Calculated properties

Within HISS, rock-salt ZrN (space group Fm-3m) (remark: without LO-TO splitting) is found to have a highest zone-center phonon frequency of 522 cm⁻¹.

PdAu2InSb2 (space group P-4m2) was studied in TPSS, where its density of states within about 0.2 eV of the Fermi level equals 0.475 states/eV per atom.

Within MACE-MPA-0 (machine-learned potential), Ag2AlSn (space group P4/mmm) is found to have a lowest optical phonon at the zone centre (negative if imaginary) of 32.44 cm⁻¹.

Within hybrid DFT (HSE06), K2SnCd2Te4 (space group C2/m) is found to have a theoretical smallest direct gap of 1.716 eV, a shear modulus (Hill average) of 10.10 GPa, a Young's modulus (Hill average) of 25.88 GPa, a Poisson's ratio (Hill average) of 0.281, a longitudinal speed of sound in a polycrystal of 2.619 km/s and a transverse speed of sound in a polycrystal of 1.445 km/s.

Within hybrid DFT (HSE06), Al3Pt (space group Pm-3m) is found to have a formation energy of -0.53 eV per atom.

Within hybrid DFT (HSE06), Sn5GeSi3C (space group Cm) (external pressure of 0.5 GPa) is found to have a theoretical band gap of 0.00 eV.

Co2SiGe2 (space group P-3m1) was studied in DFT (r2SCAN), where its volume equals 12.8 Å³ per atom.

Within DFT-PBEsol, In3GaAlP5 (space group Cm) (at 6 GPa) is found to have a volume of 21.6 Å³ per atom.